Simulation summary

formula  symmetry  case  method  length of lattice vector a [Å]  c [Å]  ρ [g/cc]  average nearest-neighbor distance [Å]  minimum distance from Br to its nearest neighbors [Å]  distance from bromine to the furthest atom in its first coordination sphere [Å]
tetragonal Ag2 Br3 Cl2 Cs3  #139  under uniaxial strain of +2% in the [110] direction  r²SCAN  5.204  27.96  4.059  3.054  2.651  3.968